Q: What does DFT (r2SCAN) give for Cu at the Σ9 symmetric tilt grain boundary with [11̄0] tilt axis and (221) habit plane in fcc Ir (solute on the roomiest Ir site, 0.89 nm² of boundary per solute atom) (remark: this method missed its lab check)?
A: The solute segregation energy, referenced to a substitutional site in bulk Ir (negative values favour segregation) is -0.21 eV.

Q: What does DFT (PBEsol) give for Th at the Ir(111)/TiN(111) coincidence interface with N-terminated TiN (1 solute per 1.02 nm², 16:13 surface unit cell match, twist angle 13.9°, TiN strain 0.8% and 0.8%) (remark: not checked against measurements; an idealized interface, with no sites tried inside the TiN)?
A: The minimum segregation energy over all sites, relative to a substitutional site in bulk Ir (negative if bound) is -5.34 eV.